DFT results

ThNiSn [F-43m], (110) surface, no spin by DFT (r2SCAN) → specific surface energy 1.47 J/m2
triclinic Cu$_2$ZnSiSe$_3$S [P1, triclinic], temperature: 900, bands: hse06, carriers: holes, doping: 19 by perturbation theory (r2SCAN) → optical dielectric constant (AMSET input) 7.9
orthorhombic Hf$_4$Zr$_4$N$_5$ [Pmm2, orthorhombic] by DFT (r2SCAN) → cell volume per atom 14.6 Å^3/atom
orthorhombic ScSnH [Pnma, orthorhombic], temperature: 300 by Boltzmann equation in r2SCAN (remark: without scattering by electrons; metallic, and in good metals electrons carry most of the heat; the lattice part leaves out scattering by electrons, so may be too high) → Tr(κ$_L$)/3 at 300 K from DFT (r2SCAN) and the Boltzmann transport equation 2.08 W/(m·K), minimum over directions of the r2SCAN lattice thermal conductivity (LTC) at 300 K 1.42 W/(m·K), maximum-to-minimum directional phonon thermal conductivity ratio at 300 K from the r²SCAN functional 1.96
orthorhombic CaBi$_2$Ta$_2$O$_9$ by hybrid DFT (HSE06) → maximum directional lattice thermal conductivity κ$_{lat}$ at T = 300 K (BTE with HSE06 force constants) 2.01 W/(m·K)
wurtzite-stannite Cu$_2$CdSiSe$_4$ by r2SCAN+rVV10 → D$_{calc}$ 5.48 g cm⁻³, E$_{hull}$ (compound itself excluded from the hull) -1 meV atom⁻¹, cohesive energy E$_c$ 3.61 eV/atom
orthorhombic Y$_2$Te$_3$ (102) [Fddd, orthorhombic] by DFT (r2SCAN) → specific surface energy 0.48 J/m2
cubic WSi [P2$_1$3, cubic] by r2SCAN, from the Fermi surface → average unscreened plasma frequency 4.12 eV